Calculated properties

When a freestanding (110)-oriented rutile TiO$_2$ (P42/mnm) film 6 cation layers thick (2×1 cell, bare, 1 Sr on Ti sites and 1 O vacancy per 38 Å² cell, dopants in the middle layers) is calculated with r²SCAN+rVV10 (remark: not checked against measurements), the mean effective coordination number of Sr is 8.8, the mean bond length of Sr is 2.616 Å, the mean Bader charge of Sr is 1.64 e, the shortest distance from Sr to O vacancy is 0.98 Å and the mean change in the bond vectors far from the dopants is 0.04 Å.
We ran r²SCAN+rVV10 on a free-standing ZrO$_2$ slab (parent phase: antipolar orthorhombic Pbca, orientation: (001), cation layers: 6) (indices based on a 10.1 × 5.3 × 5.1 Å unit cell, no adsorbates, 1 Sr_Zr + 1 V_O per 53 Å² cell, dopants at the slab center) (remark: not checked against measurements; the doped film is only metastable) and found that its mean effective coordination number of Sr is 7.3, its mean bond length of Sr is 2.477 Å, its mean Bader charge of Sr is 1.59 e, its shortest distance from Sr to O vacancy is 2.09 Å and its mean change in the bond vectors far from the dopants is 0.13 Å.